When WRu₂Ir in Ama2 is calculated with r2SCAN, the modulus of rigidity is 207 GPa and the E-modulus is 520 GPa.
When LuNiSn in Pnma is calculated with r2SCAN, the modulus of rigidity is 47 GPa and the E-modulus is 124 GPa.
We ran r²SCAN+U on V₁₇SiO₄₅ in Cm and found that its modulus of rigidity is 39 GPa and its E-modulus is 97 GPa.
We ran r2SCAN on Cd₂ScTaO₆ in P2₁/c and found that its modulus of rigidity is 84 GPa and its E-modulus is 220 GPa.
We ran r2SCAN on SnGeO₃ in R3̄ and found that its modulus of rigidity is 27 GPa and its E-modulus is 65 GPa.
We ran r2SCAN on Zr₃Sn₂N₂ in R3̄m and found that its modulus of rigidity is 87 GPa and its E-modulus is 216 GPa.
When ScZr5GeN2Te in Pmmn is calculated with PBEsol, the modulus of rigidity is 86 GPa and the E-modulus is 216 GPa.
We ran r2SCAN on NbV₃Re₄ in I4/mmm and found that its modulus of rigidity is 146 GPa and its E-modulus is 376 GPa.